At the r²SCAN+rVV10 level, brookite TiO<sub>2</sub>(001) (Pbca, free-standing slab, 6 cation layers) (2 oxygen per 50 Å² of each face exchanged for 2 fluorine apiece, indices for lattice parameters 9.2, 5.4 and 5.1 Å) (remark: not checked against measurements; the k-mesh can miss a band edge) shows an ionisation energy (face with the higher vacuum level) of 8.21 eV, an ionisation energy (face with the lower vacuum level) of 7.95 eV, an electron affinity (face with the higher vacuum level) of 5.48 eV, an electron affinity (face with the lower vacuum level) of 5.22 eV and a calculated band gap (counting any surface states) of 2.73 eV. At the r²SCAN+rVV10 level, the reaction Zr-O + NH3 → Zr-NH2 + H-O of one molecule with one Zr-O bond in non-crystalline ZrO<sub>2</sub> (transition-state structure, one representative bond of initial length 2.02 Å between the attacked Zr (bound to 7 O) and the departing O (bound to 3 Zr, at 107° and 145° to the bond)) (remark: a learned potential made the glass; other bonds change too; the attacked bond doesn't fully break) shows a Bader charge of the attacked Zr of 2.64 e, a Bader charge of the leaving O of -1.27 e, a Bader charge of the molecule's N of -1.44 e and a Bader charge of the transferred H of 0.57 e. According to CCSD(T)//ωB97X-D3(BJ), the gas-phase ion-pair formation e⁻ + CH2NHMe → CH2=NH⁺ + CH3⁻ + e⁻ (parent molecule: methylaminomethyl radical) (remark: not checked against measurements) has a thermochemical threshold energy at 0 K of 10.61 eV. At the DFT-r2SCAN level, interstitial Cu at the antiphase boundary on (110) in In1 P1 (space group F-43m) (after a lateral shift from the ideal structure, charge state +1) shows a Bader charge of Cu (on the lowest site in the fault) of 0.24 e, a distance from Cu to its nearest atom (on the lowest site in the fault) of 2.399 Å, a Bader charge of Cu (far from the fault) of 0.27 e and a distance from Cu to its nearest atom (far from the fault) of 2.367 Å. According to one-shot HSE06 on r²SCAN+rVV10 orbitals and geometries, a vacuum-separated HfO<sub>2</sub> (111) slab containing 5 cation layers and constructed from the monoclinic structure (space group P21/c) (surface peroxide formed by adding 1 O to each face of the 49 Å² cell) (remark: not checked against measurements) has a surface energy (mean of both faces, relative to the crystal and free O2 at 0 K) of 1.52 J/m², an energy relative to the bulk monoclinic (P21/c) phase and free O2 at 0 K of 460.7 meV per cation, an energy change from the bare film (per O added as a peroxide, taking up O2, negative if favorable) of 0.510 eV and a change in ionisation energy from the bare film (from the bulk band edge, mean of both faces) of 0.22 eV. At the r²SCAN+rVV10 level, a C atom (in C6H14NSi; bonded to 2 H, N and C; one of 2 alike) of the adsorbed product of the step O-H* + SiMe3(NC4H8) → O-SiMe2(NC4H8)* + CH4 on amorphous SiO<sub>2</sub> with 4.1 OH groups/nm² (θ = 0.69 nm⁻²) (remark: one small patch, and a learned potential made the glass; the surface is metastable, as it has a lower form; the product may have lower forms) shows a shortest bond length C-H of 1.09 Å, a longest bond length C-H of 1.10 Å, a bond length C-N of 1.50 Å, a bond length C-C of 1.53 Å and a height above the adsorbate-free surface's top heavy atom of -0.9 Å. At the DLPNO-CCSD(T)/CBS//B3LYP-D4 plus ωB97M-V/SMD solvation level, the aqueous oxidation of the Ga-P bond of Ga(OH)2(H2O)-PH2 (a cluster model of GaP) by H2O2 (3 further explicit waters, etchant at 1 mol/L, multistep oxidation) (remark: this method missed its lab check; the change with temperature is unreliable; the metal has fewer neighbors than in many solids, so may react far more easily than its film; the metal may hold too few waters; ωB97M-V's barriers on metals are below measured ones) shows a log10 of the Eyring rate per bond in s⁻¹ (80 °C, 1 mol/L of etchant) of -3.3. According to DFT-HSE06, interstitial O in non-crystalline In<sub>2</sub>O<sub>3</sub> (peroxide configuration when the defect charge is 0, one O coordinated to In at 2.15 and 2.40 Å, the other to In at 2.20, 2.23 and 2.26 Å) (remark: a learned potential made the glass; not checked against measurements, and a related check on crystals missed; the RPA puts such levels lower in energy; one site in one model) has a transition level below conduction band (0/-2) of 0.39 eV.